DFT results

evGW0@r²SCAN predicts that SnSi$_7$ (#8) (+1.6% biaxial strain in the (001) plane, other dimensions held) has a calculated smallest direct gap of 1.176 eV.
DFT (r2SCAN) gives YCaSe$_2$ (#166) a lattice constant a of 4.098 Å, a lattice constant c of 20.41 Å, a density of 4.816 g/cm³ and a mean distance to the nearest neighbour of 2.907 Å.
PET-OMAD-S (machine-learned potential) predicts that Cu$_4$SrBaO$_4$ (#119) has a bulk modulus of 75 GPa.
DFT (r2SCAN) predicts that CaSrSTe (R3m) (remark: without LO-TO splitting) has a highest zone-center phonon of 218 cm⁻¹.
PET-MAD-S 1.6+D3(BJ) (machine-learned potential) gives CdHg4SSeTe3 (Cm) (remark: without LO-TO splitting) a highest zone-center phonon of 232 cm⁻¹.
DFT (r2SCAN) predicts that AlTlNAs (#160) has a formation energy of 0.0 eV per atom.
DFT (r2SCAN) gives B2 RhAl (Pm-3m) (-2% biaxial strain in the (110) plane) a density of states within about 0.2 eV of the Fermi level of 0.264 states/eV per atom, a mean Fermi velocity of 5.780 10⁵ m/s, an energy relative to the unstrained cell of 14.48 meV/atom and a mean in-plane stress, positive in tension of -9.201 GPa.
DFT (PBEsol) predicts that Cs2TiBr5I (I4mm) (+1% biaxial strain in the (110) plane, other dimensions held) (remark: doubtful) has a static dielectric constant of 9.
DFT (LDA) predicts that Al$_2$GaP$_3$ (#156) (+1% uniaxial strain along [0001]) has a volume of 20 Å³ per atom.
DFT (LDA) predicts that Sc3GaPb (Pm-3m) has a bulk modulus of 64 GPa.
DFT (r2SCAN) gives K$_3$GeSe$_3$ (#12) (-3.6% biaxial strain in the (010) plane) a longest distance from Se to its first shell of neighbours of 2.361 Å and a strain normal to the (010) plane of 2.821 %.
MACE-MPA-0 (machine-learned potential) predicts that NiCu$_2$Mo (#123) (on the lattice of MoRu2Ni) (remark: without LO-TO splitting) has a highest zone-center phonon of 215 cm⁻¹.
BEEF-vdW predicts that Ru$_2$YLuSi$_2$ (#99) has a volume of 19 Å³ per atom.
r²SCAN+D3(BJ) predicts that Hf$_3$STe$_5$ (#146) has a formation energy of -1.1 eV per atom.
hybrid DFT (HSE06) gives SnCs$_2$I$_3$Br (#107) (remark: doubtful: it includes the strain energy of another functional's geometry) a formation energy of -1.3 eV per atom.
DFT (PBEsol) predicts that MgInGaTe4 (I-4) has a lattice constant a of 6.130 Å, a lattice constant c of 12.17 Å, a density of 5.224 g/cm³ and a mean distance to the nearest neighbour of 2.684 Å.